ωB97M(2)//PBE0-D3(BJ) run on gas-phase reaction SiMe3(OEt) → SiMe3(OH) + C2H4 (remark: not checked against measurements) finished: single-step barrier height in enthalpy at 298 K = 268.5 kJ/mol
rev-vdW-DF2//PBE0-D3(BJ) run on gas-phase reaction Al(Me-amd)(C2H5)2 → AlH(Me-amd)(C2H5) + C2H4, Me-amd: N,N'-dimethylacetamidinate (remark: the same calculation in ωB97M-V missed its lab check on main-group barriers) finished: activation enthalpy of an individual reaction step at 298 K = 179.7 kJ/mol
PBE0-D3(BJ)//ωB97X-D3(BJ) run on gas-phase insertion Si(CH3)3(N(CH3)2) + SiH2 → CH3N(CH3)Si(CH3)2SiH2CH3 (remark: the same calculation in ωB97M-V missed its lab check on activation energies) finished: Δ‡H at 298 K (singlet PES, referenced to separated reactants) = -0.7 kJ/mol
ωB97M(2)//PBE0-D3(BJ) run on gas-phase reaction Zr(NHMe)(OMe)3 → ZrH(OMe)3 + HN=CH2 (remark: not checked against measurements; the saddle lies below the separated products) finished: single-step barrier height in enthalpy at 298 K = 172.0 kJ/mol
CCSD(T)//PBE0-D3(BJ) run on gas-phase reaction SiH2(NHtBu)2 + NH3 → SiH2(NH2)(NHtBu) + tBuNH2 (remark: not checked against measurements; the barrier from the reactants' complex may be much higher) finished: one-step enthalpic barrier at 298 K, measured from the isolated reactants = 113.8 kJ/mol
PW6B95-D3(BJ)//ωB97X-D3(BJ) run on gas-phase reaction Hf(CH3O)3Cp + Si(OH)2(OSiH3)2 → Hf(OSi(OH)(OSiH3)2)(CH3O)2Cp + CH3OH, second reactant: a molecular model of a geminal silanol; surface modeled: silica (remark: not checked against measurements; the saddle lies below the separated products) finished: Δ‡H at 298 K (singlet PES, referenced to separated reactants) = -52.7 kJ/mol
PBE0-D3(BJ)//ωB97X-D3(BJ) run on the gas-phase silylation AlCl3 + SiHCl3 → Al(SiCl3)Cl2 + HCl (remark: not checked against measurements) finished: Δ‡H at 298 K (singlet PES, referenced to separated reactants) = 136.2 kJ/mol
ωB97M(2)//PBE0-D3(BJ) run on the gas-phase reaction B(OtBu)3 + H2O → B(OH)(OtBu)2 + tBuOH (remark: not checked against measurements; the barrier from the reactants' complex may be much higher) finished: one-step enthalpic barrier at 298 K, measured from the isolated reactants = 97.6 kJ/mol
r2SCAN-D4//ωB97M-V run on gas-phase reaction BiH2Br → BiH + HBr (remark: not checked against measurements; the products need a change of spin) finished: single-step barrier height in enthalpy at 298 K = 126.6 kJ/mol
PBE0-D3(BJ) run on gas-phase reaction Lu(NEtMe)3 → LuH(NEtMe)2 + MeN=CHMe (remark: not checked against measurements; the saddle lies below the separated products) finished: single-step barrier height in enthalpy at 298 K = 85.4 kJ/mol, entropy of activation at 298 K and 1 bar (one step) = 2 J/(mol K)
PBE0-D3(BJ) run on gas-phase reaction AsH2(OMe) → AsH3 + HCHO (remark: not checked against measurements) finished: single-step barrier height in enthalpy at 298 K = 279.4 kJ/mol, entropy of activation at 298 K and 1 bar (one step) = -2 J/(mol K)
ωB97M-V//ωB97X-D3(BJ) run on IrCl3 + Si2H6 → IrHCl2 + SiH3SiH2Cl (gas-phase ligand exchange) (remark: not checked against measurements; strong spin-orbit coupling is left out) finished: enthalpic barrier at 298 K from infinitely separated reactants along the triplet reaction path = -88.0 kJ/mol
ωB97M-V//ωB97X-D3(BJ) run on the gas-phase reaction Mo(MeCp)(CO)(NO) + B(OH)(OSiH3)2 → MoH(OB(OSiH3)2)(MeCp)(CO)(NO), second reactant: a molecular model of boron's hydroxyl; surface modeled: silica (remark: not checked against measurements) finished: Δ‡H at 298 K (singlet PES, referenced to separated reactants) = -7.0 kJ/mol
ωB97M-V//PBE0-D3(BJ) run on the gas-phase reaction SbI3 + HF → SbFI2 + HI (remark: not checked against measurements; the barrier from the reactants' complex may be much higher) finished: one-step enthalpic barrier at 298 K, measured from the isolated reactants = 68.7 kJ/mol, one-step Gibbs activation energy at 298 K and 1 bar with respect to the free reactants = 107 kJ/mol, one-step Gibbs activation energy at 500 K and 1 bar with respect to the free reactants = 135 kJ/mol, one-step Gibbs activation energy at 700 K and 1 bar with respect to the free reactants = 162 kJ/mol
ωB97M-V//ωB97X-D3(BJ) run on gas-phase reaction C6H5NH2 + Si(NH2)(OSiH3)3 → NH3 + Si(OSiH3)3(NHC6H5), second reactant: a molecular model of an amino group on oxide; surface modeled: silicon oxynitride (remark: not checked against measurements) finished: Δ‡H at 298 K (singlet PES, referenced to separated reactants) = 106.8 kJ/mol
ωB97M(2)//PBE0-D3(BJ) run on gas-phase reaction InMe2(NHtBu) → InMe2(NH2) + Me2C=CH2 (remark: not checked against measurements) finished: single-step barrier height in enthalpy at 298 K = 274.3 kJ/mol
PBE0-D3(BJ) run on the gas-phase reaction IrHF5 → IrF4 + HF (remark: not checked against measurements; a lower saddle may have been missed) finished: single-step barrier height in enthalpy at 298 K = 76.6 kJ/mol, entropy of activation at 298 K and 1 bar (one step) = 13 J/(mol K)
ωB97M-V//PBE0-D3(BJ) run on gas-phase reaction ZrMe4 + NH3 → ZrMe3(NH2) + CH4 (remark: not checked against measurements; the barrier from the reactants' complex may be much higher) finished: one-step enthalpic barrier at 298 K, measured from the isolated reactants = 31.3 kJ/mol, one-step Gibbs activation energy at 298 K and 1 bar with respect to the free reactants = 73 kJ/mol, one-step Gibbs activation energy at 500 K and 1 bar with respect to the free reactants = 100 kJ/mol, one-step Gibbs activation energy at 700 K and 1 bar with respect to the free reactants = 127 kJ/mol
ωB97M(2)//PBE0-D3(BJ) run on gas-phase reaction SiPh(OMe)3 + H2O → SiPh(OH)(OMe)2 + MeOH (remark: not checked against measurements; the barrier from the reactants' complex may be much higher) finished: one-step enthalpic barrier at 298 K, measured from the isolated reactants = 95.1 kJ/mol
PW6B95-D3(BJ)//ωB97X-D3(BJ) run on protonolysis reaction SiH(CH3)3(g) + HCOOH(g) → Si(CH3)3(OCHO)(g) + H2(g) (remark: the same calculation in ωB97M-V missed its lab check on activation energies) finished: Δ‡H at 298 K (singlet PES, referenced to separated reactants) = 110.7 kJ/mol
PBE0-D3(BJ) run on the gas-phase reaction ZnH(SH) → Zn + H2S (remark: not checked against measurements) finished: single-step barrier height in enthalpy at 298 K = 259.3 kJ/mol, entropy of activation at 298 K and 1 bar (one step) = 10 J/(mol K)
r2SCAN-D4//PBE0-D3(BJ) run on gas-phase reaction Ta(OMe)5 + H2 → TaH(OMe)4 + MeOH (remark: not checked against measurements; the saddle lies below the separated products) finished: one-step enthalpic barrier at 298 K, measured from the isolated reactants = 99.9 kJ/mol
r2SCAN-D4//ωB97X-D3(BJ) (ωB97X-V for some structures) run on gas-phase oxidative addition MoCp(CO)(NO) + SiH2Cl2 → Mo(SiH2Cl)CpCl(CO)(NO) (remark: the same calculation in ωB97M-V missed its lab check on activation energies) finished: Δ‡H at 298 K (singlet PES, referenced to separated reactants) = -66.3 kJ/mol
r2SCAN-D4//PBE0-D3(BJ) run on the gas-phase reaction AlH2(tBu) → AlH3 + Me2C=CH2 (remark: the same calculation in ωB97M-V missed its lab check) finished: single-step barrier height in enthalpy at 298 K = 95.0 kJ/mol
PW6B95-D3(BJ)//ωB97X-D3(BJ) run on protonolysis reaction SiHCl3(g) + HCOOH(g) → SiHCl2OCHO(g) + HCl(g) (remark: the same calculation in ωB97M-V missed its lab check on activation energies) finished: Δ‡H at 298 K (singlet PES, referenced to separated reactants) = 62.8 kJ/mol
PBE0-D3(BJ) run on gas-phase reaction GeMe3(NHEt) → GeHMe3 + HN=CHMe (remark: not checked against measurements) finished: single-step barrier height in enthalpy at 298 K = 293.0 kJ/mol, entropy of activation at 298 K and 1 bar (one step) = -16 J/(mol K)
ωB97M-V//PBE0-D3(BJ) run on the gas-phase reaction RhHBr2 → RhBr + HBr (remark: not checked against measurements; the saddle lies below the separated products; the functionals disagree widely; a ground state's spin is unsure; spin-contaminated; the program warned about an electronic state; the products need a change of spin) finished: single-step barrier height in enthalpy at 298 K = 80.7 kJ/mol, one-step Gibbs energy of the transition state relative to the reactants at 298 K and 1 bar = 81 kJ/mol, one-step Gibbs energy of the transition state relative to the reactants at 500 K and 1 bar = 81 kJ/mol, one-step Gibbs energy of the transition state relative to the reactants at 700 K and 1 bar = 80 kJ/mol
PBE0-D3(BJ) run on gas-phase reaction Ru(allyl)2(CO)2 + NH3 → Ru(allyl)(NH2)(CO)2 + propene (remark: not checked against measurements; the saddle lies below the separated products; the barrier from the reactants' complex may be much higher) finished: one-step enthalpic barrier at 298 K, measured from the isolated reactants = 59.5 kJ/mol, ΔS^‡ of the elementary step at 298 K and 1 bar, vs. separated reactants = -155 J/(mol K)
PW6B95-D3(BJ)//ωB97X-D3(BJ) run on protonolysis reaction RhCl(CO)2(g) + H2O2(g) → Rh(OOH)(CO)2(g) + HCl(g) (remark: the same calculation in ωB97M-V missed its lab check on activation energies; the saddle lies below the separated products) finished: Δ‡H at 298 K (singlet PES, referenced to separated reactants) = 13.2 kJ/mol
PW6B95-D3(BJ)//ωB97X-D3(BJ) run on bimolecular oxidative-addition reaction between Rh(CH2CHCH2)(CO)2(g) and CH3CH2I(g) producing Rh(CH2CHCH2)(C2H5)I(CO)2(g) (remark: the same calculation in ωB97M-V missed its lab check on activation energies; backside and radical paths weren't searched) finished: Δ‡H at 298 K (singlet PES, referenced to separated reactants) = 135.1 kJ/mol
ωB97M-V//PBE0-D3(BJ) run on gas-phase reaction As(OtBu)3 → As(OH)(OtBu)2 + Me2C=CH2 (remark: not checked against measurements) finished: single-step barrier height in enthalpy at 298 K = 218.7 kJ/mol, one-step Gibbs energy of the transition state relative to the reactants at 298 K and 1 bar = 213 kJ/mol, one-step Gibbs energy of the transition state relative to the reactants at 500 K and 1 bar = 210 kJ/mol, one-step Gibbs energy of the transition state relative to the reactants at 700 K and 1 bar = 207 kJ/mol
ωB97M-V//ωB97X-D3(BJ) run on gas-phase reaction Mo(N(CH3)2)4 + cyclo[CH2SiH2CH2SiH2] → Mo(CH2SiH2CH2SiH2N(CH3)2)(N(CH3)2)3, second reactant: a molecular model of a carbosilane ring of two Si; surface modeled: a low-k organosilicate (remark: not checked against measurements; another of the model's groups binds in the highest saddle, which may lie too low) finished: Δ‡H at 298 K (singlet PES, referenced to separated reactants) = 47.5 kJ/mol